Crystal	Symmetry	Case	Functional	Remark	Defect formation energy [eV]
strontium tantalum titanium oxide Sr4TaTi3O12	Im-3m	neutral Sr vacancy (V_Sr), 40-atom cell, μi = μi(pure element)	r2SCAN meta-GGA	-	3.89
intermetallic Ru5Al6	C2/m	neutral Ru vacancy (V_Ru) (site 3 of 3), 33-atom simulation cell, Al-rich chemical potentials	r2SCAN+D3(BJ)-ATM	-	0.32
barium iridium oxide Ba2Ir3O8	C2/m	neutral Ir self-interstitial (Ir_i), 26-atom cell, μi = μi(pure element)	r2SCAN meta-GGA	-	3.88
tungsten titanium molybdenum sulfide W2TiMoS8	Pmm2	neutral S vacancy (V_S) (next to 2 Ti and 1 W), 24-atom cell, μi = μi(pure element)	rVV10	-	2.12
intermetallic Ba4ZnAl	P4/mmm	neutral Zn vacancy (V_Zn), 24-atom cell, μi = μi(pure element)	HSE06 hybrid DFT	doubtful: it includes the strain energy of another functional's geometry	0.91
calcium lanthanum selenide CaLa3Se4	Pm-3m	neutral La antisite on the Ca site (La_Ca), 32-atom cell, μi = μi(pure element)	DFT-LDA	-	-0.08
ScVCr2O6	R3	neutral H interstitial, 40-atom cell, from the pure elements	BEEF-vdW	doubtful: it includes the strain energy of another functional's geometry	1.22
As2BiLa6P3	C2/m	neutral Bi self-interstitial (Bi_i), 36-atom cell, μi = μi(pure element)	DFT (PBEsol)	-	2.42